Calculated properties

monoclinic Bi₄PO₄Cl (space group C2/m) / GGA-PBEsol / cell parameter a: 12.37 angstrom / b: 3.824 angstrom / c lattice constant: 7.924 angstrom / calculated density: 8.813 g/cm^3 / average nearest-neighbor distance: 2.389 angstrom / conventional-cell β: 103.8 deg
Nb (space group Im-3m), V substituting for Nb, 1 in 32 / GGA-PBE / cell parameter a: 3.301 angstrom / doped-site bond distance d_avg, averaged over the 8 nearest neighbours: 2.819 angstrom / volumetric strain based on volume per atom: -0.744 %
triclinic SiSSe (space group P1), P at the Se position (site 1 of 4), x_P = 12.5% / GGA-PBEsol / cell parameter a: 5.874 angstrom / b: 6.020 angstrom / c lattice constant: 7.931 angstrom / doped-site bond distance d_avg, averaged over the 2 nearest neighbours: 2.249 angstrom / volumetric strain based on volume per atom: -1.739 %
monoclinic ordered NbAs₀.₅P₀.₅ (space group Cm), Hf at the Nb position (site 5 of 6), x_Hf = 5.56% / GGA-PBEsol / cell parameter a: 11.98 angstrom / b: 3.371 angstrom / c lattice constant: 10.20 angstrom / doped-site bond distance d_avg, averaged over the 6 nearest neighbours: 2.606 angstrom / volumetric strain based on volume per atom: 0.652 %
rhombohedral MnBi₂Se₂Te₂ (space group R3m) / rev-vdW-DF2 / cell parameter a: 4.195 angstrom / c lattice constant: 39.58 angstrom / calculated density: 7.317 g/cm^3 / average nearest-neighbor distance: 2.887 angstrom / average interlayer spacing: 13.19 angstrom
triclinic ordered Sn₀.₁₂₅Si₀.₃₇₅Ge₀.₅ (space group P1), Bi at the Ge position (site 1 of 4), site fraction 1/16 / r²SCAN / cell parameter a: 4.041 angstrom / b: 7.022 angstrom / c lattice constant: 7.037 angstrom / doped-site bond distance d_avg, averaged over the 4 nearest neighbours: 2.713 angstrom / volumetric strain based on volume per atom: 2.495 %
rhombohedral SbScSeTe₂ (space group R3m) / PBE+D3(BJ) / cell parameter a: 4.056 angstrom / c lattice constant: 29.20 angstrom / calculated density: 5.996 g/cm^3 / average nearest-neighbor distance: 2.861 angstrom / average interlayer spacing: 9.735 angstrom
InGaTe2 (space group R-3m), As substituting for Te, 25% As / r²SCAN / cell parameter a: 4.166 angstrom / c lattice constant: 20.59 angstrom / doped-site bond distance d_avg, averaged over the 6 nearest neighbours: 2.792 angstrom / volumetric strain based on volume per atom: -7.127 %